crystal  case  theory  remark  isotropic part of the nitrogen-14 hyperfine tensor [MHz]  axial part b of the ¹⁴N hyperfine interaction (A∥ = a_iso + 2b) [MHz]  ¹⁴N NQCC [MHz]  spin density integrated over the atom's Voronoi cell [electrons]
beta-silicon nitride  O_i–Si_N complex, charge 0, spin 1/2, on the N site with 3 Si at a mean 1.74 Å, about C1 symmetry, nucleus: N with 3 Si at 1.69 to 1.75 Å, 2.9 Å from the atom with the most spin  PBEsol on HSE06 geometries  this charge is never the stable one  9.56  2.13  -1.62  0.049